First-principles data

Tl₂GeCl₅Br (I4mm); DFT (PBEsol); θ_D from the mean sound velocity 151.9 K
Ta2NbVS8 (Pmm2); rVV10 (remark: doubtful); net spin moment 0.15 μ_B/atom
Na2BaPtO4 (I-4m2); r2SCAN meta-GGA; density ρ 6.020 g/cm3; mean nearest-neighbour (NN) spacing 2.168 angstrom; lattice parameter a 5.925 angstrom; cell length c 6.953 angstrom; average Na-site bond length (first coordination sphere) 2.573 angstrom
Fe3NiCo2 (Cmmm); PET-OMat-S (machine-learned potential); enthalpy of formation -0.01 eV per atom